Computed values

With transition-state theory on rev-vdW-DF2//r²SCAN+rVV10 (no better than guessing on published processes), we obtain for the initial uptake of bis(tert-butylimido)bis(dimethylamido)molybdenum with no inhibitor on bare C54-TiSi2(001) vs. a-SiO2 (4.1 OH/nm²) (P_prec = 10 Pa) (remark: this method missed its lab check on sticking probabilities; first steps on ideal surfaces, not a film's selectivity; one patch of a glass that a learned potential made; the slab has a lower form; this approach missed its lab check on selectivity; uptake on SiO2 may be too high; uptake on TiSi2(001) may be too high) an orders of magnitude in uptake-rate ratio, TiSi2(001) over SiO2, at 150 °C of 0.0, an orders of magnitude in uptake-rate ratio, TiSi2(001) over SiO2, at 250 °C of 0.0 and an orders of magnitude in uptake-rate ratio, TiSi2(001) over SiO2, at 350 °C of 0.0.